Simulation summary

The (010) surface of ZrNbNiP (P21/m) (7.1 Å film) was studied in r2SCAN meta-GGA, where its mean distance to the nearest neighbour equals 2.389 Å, its distance between the film's outermost nuclei equals 5.479 Å and its shortest distance between two atoms equals 2.212 Å.

Within HSE06 hybrid DFT, the (010) surface of RbInP (C2/m, No. 12) (film 8.3 angstroms in thickness) is found to have a mean distance to the nearest neighbour of 2.790 Å, a distance between the film's outermost nuclei of 7.253 Å and a shortest distance between two atoms of 2.467 Å.

A (10-11) film of Mg8Ag6Sn (about 13 Å thick (on the ordered crystal's own axes), with Li for the outermost Ag) was studied in DFT (PBEsol), where its mean distance to the nearest neighbour equals 2.769 Å, its height between the outermost atoms equals 11.65 Å and its distance from a replaced site to the nearest atom of the rest of the film equals 2.905 Å.

The (110) surface of ordered RbMg0.5Cd0.5F3 (Fm-3m, No. 225) (film 9.0 angstroms in thickness) was studied in HSE06 hybrid DFT, where its mean distance to the nearest neighbour equals 2.145 Å, its distance between the film's outermost nuclei equals 8.571 Å and its shortest distance between two atoms equals 1.866 Å.

Within r2SCAN meta-GGA, the (001) surface of TaRh2 (Pnma, No. 62) (film 12.3 angstroms in thickness) is found to have a mean distance to the nearest neighbour of 2.543 Å, a distance between the film's outermost nuclei of 10.61 Å and a shortest distance between two atoms of 2.425 Å.

Within r2SCAN meta-GGA, the (110) surface of La5Cu4Zn (P4/mmm, No. 123) (film 7.6 angstroms in thickness) is found to have a mean distance to the nearest neighbour of 3.052 Å, a distance between the film's outermost nuclei of 5.171 Å and a shortest distance between two atoms of 2.914 Å.

The (010) surface of YHfNi2Al4 (Amm2, No. 38) (film 8.1 angstroms in thickness) was studied in r2SCAN meta-GGA, where its mean distance to the nearest neighbour equals 2.478 Å, its distance between the film's outermost nuclei equals 6.481 Å and its shortest distance between two atoms equals 2.396 Å.

The (100) surface of NpAsS (P4/nmm, No. 129) (film 7.6 angstroms in thickness) was studied in DFT (PBEsol), where its mean distance to the nearest neighbour equals 2.623 Å, its distance between the film's outermost nuclei equals 5.812 Å and its shortest distance between two atoms equals 2.599 Å.

The (110) surface of Rb4Hg2O (C2/m, No. 12) (film 8.2 angstroms in thickness) was studied in r2SCAN meta-GGA, where its mean distance to the nearest neighbour equals 2.680 Å, its distance between the film's outermost nuclei equals 7.124 Å and its shortest distance between two atoms equals 2.565 Å.

The (110) surface of CrIrGa2 (Fm-3m, No. 225) (film 6.4 angstroms in thickness) was studied in DFT (PBEsol), where its mean distance to the nearest neighbour equals 2.564 Å, its distance between the film's outermost nuclei equals 4.623 Å and its shortest distance between two atoms equals 2.509 Å.

The (100) surface of Ti2Co2Cu (P4/mbm, No. 127) (film 10.0 angstroms in thickness) was studied in r2SCAN meta-GGA, where its mean distance to the nearest neighbour equals 2.429 Å, its distance between the film's outermost nuclei equals 8.665 Å and its shortest distance between two atoms equals 2.331 Å.

Within HSE06 hybrid DFT, the (100) surface of ordered Mg0.5Hg0.5S (Pna2_1, No. 33) (film 7.1 angstroms in thickness) is found to have a mean distance to the nearest neighbour of 2.401 Å, a distance between the film's outermost nuclei of 5.240 Å and a shortest distance between two atoms of 2.352 Å.

The (10-11) surface of Ni3Sn4 (R-3m, No. 166) (film 10.5 angstroms in thickness) was studied in r2SCAN meta-GGA, where its mean distance to the nearest neighbour equals 2.556 Å, its distance between the film's outermost nuclei equals 8.953 Å and its shortest distance between two atoms equals 2.503 Å.

A (010)-oriented slab of MnIr5 (around 11 angstroms thick, outermost iridium swapped out for rhodium) was studied in DFT (PBEsol), where its mean distance to the nearest neighbour equals 2.608 Å, its height between the outermost atoms equals 9.195 Å and its distance from a replaced site to the nearest atom of the rest of the film equals 2.583 Å.

The (110) surface of VPd2Cu (P4/mmm) (5.8 Å film) was studied in r2SCAN meta-GGA, where its mean distance to the nearest neighbour equals 2.576 Å, its distance between the film's outermost nuclei equals 3.939 Å and its shortest distance between two atoms equals 2.529 Å.

Within r2SCAN meta-GGA, the (100) surface of CoPt2Cu (I4/mmm) (5.7 Å film) is found to have a mean distance to the nearest neighbour of 2.621 Å, a distance between the film's outermost nuclei of 3.942 Å and a shortest distance between two atoms of 2.613 Å.